DFT results

At the PW6B95-D3(BJ)//ωB97X-D3(BJ) level, gaseous Co(SiCl3)(acac) (acac: acetylacetonate) shows a quartet-to-doublet spin-state energy difference, E_doublet − E_quartet of 28.0 kJ mol⁻¹.